compound & system & functional & remark & net W growth per cycle (100 °C) [atoms/nm²] & net W growth per cycle (200 °C) [atoms/nm²] & net W growth per cycle (300 °C) [atoms/nm²] & net W growth per cycle (400 °C) [atoms/nm²] \\
\hline
thermal ALD of tungsten films on W(110) from W(C6H6)2, with (CH3)2NNH2 as the second reactant & doses: 10 Pa for 2 s then 100 Pa for 10 s, with 5 s purges & a mean-field microkinetic model on rev-vdW-DF2 (worse than guessing on published processes) & this model missed its lab check; the model has no sink for the precursor's carbon, so any that stays limits growth; no growth of W, with solid C favoured; that may be false, as this functional puts deposition too far uphill & 0.00 & 0.00 & 0.00 & 0.00 \\